Computed values

With vdW-DF-C09, we obtain for Bi<sub>2</sub>La<sub>2</sub>O<sub>4</sub>IBr<sub>3</sub> [I4mm, tetragonal] a CBM effective mass of 0.28 m₀.
With DD-RSH-CAM, we obtain for a neutral Li interstitial in CsRbTeF6 [P3] (27-atom cell) a theoretical energy of the lowest unoccupied state relative to the highest occupied state of 4.716 eV, a net spin magnetization integrated over the cell of 1 μB and a maximum site-projected spin moment of 0.635 μB.
Calculations on a two-dimensional crystal of MoNbS<sub>4</sub> [Cm, monoclinic] (2 layers thick) with r2SCAN+rVV10 yield an average DOS within approximately ±0.2 eV of the Fermi level of 0.458 states/eV per atom.
Calculations on an Al<sub>Cd</sub> center (site 3 of 3) in CdPbS<sub>2</sub> [P1, triclinic] (1 of 6 replaced) with MACE-MPA-0+D3(BJ) (machine-learned potential) yield a substitution energy of -0.8 eV.
Calculations on SbGaO<sub>2</sub>Se [P4mm, tetragonal] with MACE-MPA-0 (machine-learned potential) yield a cell volume per atom of 17 Å^3/atom.
With DFT (r2SCAN), we obtain for a V<sub>K</sub><sup>0</sup> center (16-fold site) in TaK<sub>7</sub>As<sub>4</sub> [Pmn2<sub>1</sub>, orthorhombic] (24-atom simulation cell) a mean radial displacement of the defect's first coordination shell (positive outward) of -0.225 angstrom and a maximum change in position of a host atom of 3.439 angstrom.
With DFT (r2SCAN), we obtain for Ti2Ni4CdGa [P4/mmm] a lattice parameter along the a axis of 4.202 angstrom and a c of 5.997 angstrom.
With DFT (r2SCAN), we obtain for B<sub>8</sub>P<sub>2</sub>As<sub>2</sub>BiSb<sub>3</sub> [Pm, monoclinic] a hole effective mass (harmonic mean over directions) of 0.230 m₀ and an E<sub>mix</sub> (ref. B<sub>4</sub>PAsSb<sub>2</sub> and B<sub>4</sub>PAsBi<sub>2</sub>, both R3m) of 1.294 meV per atom.
Calculations on InAl<sub>4</sub>P<sub>2</sub>Sb<sub>3</sub> [Imm2, orthorhombic] with hybrid DFT (HSE06) yield a theoretical energy gap of 1.4 eV.
Calculations on Cu<sub>2</sub>PtFe [I-4m2, tetragonal] with HSE03 yield a theoretical energy gap of 0.0 eV.
Calculations on a neutral V vacancy in KV3Sb5 [P6/mmm] (27-atom cell) with mBEEF yield an average DOS within approximately ±0.4 eV of the Fermi level of 0.525 states/eV per atom.
Calculations on an Y<sub>Sc</sub> center (5-fold site) in AlRu<sub>2</sub>Sc<sub>8</sub> [Cm, monoclinic] (1 of 24 replaced) with DFT-PBEsol yield a substitution energy of 0.1 eV.
With DFT (r2SCAN), we obtain for the mu-Fe<sub>6</sub>Nb<sub>7</sub>(10-11) surface (4.2 Å thick film) a surface formation energy of 2.7 J/m².
With DFT (r2SCAN), we obtain for the AlMg<sub>4</sub>Ca<sub>5</sub>(101) surface [P4/mmm, tetragonal] (7.6 Å thick film) a surface formation energy of 0.8 J/m².
Calculations on a neutral Sc-on-In antisite (site 1 of 2) in ScInAlN3 [P3m1] (36-atom cell, from the pure elements) with DFT-PBEsol yield an E<sub>form</sub> of -3.6 eV.
Calculations on a two-dimensional crystal of Sn<sub>2</sub>VTiS<sub>8</sub> [P2/m, monoclinic] (number of layers: 1) with HSE06+D3(BJ) yield an ionization energy of 6.9 eV.